First-principles data

germanium-IV, P = 8 GPa
functional: Tersoff (force field)
enthalpy relative to the diamond structure: 182.5 meV/atom